crystal; space group; method; net magnetic moment μ [μ_B/atom]
rhombohedral MnFe; R-3m, rhombohedral; LDA; 0.00